{"formula": "amorphous InGaZnO4 (a-InGaZnO4)", "case": "O atom (neighbours Ga at 1.91 Å (which has 4 O), Zn at 1.93 Å (4 O), Zn at 2.13 Å (4 O), In at 2.18 Å (3 O); 2.52 Å from the defect) at an O vacancy (charge 0; the missing O was bonded to 3 In and 1 Zn; nearest metals In at 1.3 Å, In at 2.1 Å, Zn at 2.2 Å, In at 2.9 Å and Ga at 3.0 Å), 1 eV broadening, energy scale calibrated to ZnO's measured peak", "xc": "LAK with a full core hole on r2SCAN geometries", "remark": "not checked against measurements; a learned potential made the glass", "absolute height of the 1st of 2 peaks in the oxygen K-edge absorption spectrum [Mb]": 1.02, "maximum cross-section σ_max of O K-edge absorption peak 2 of 2 [Mb]": 1.08}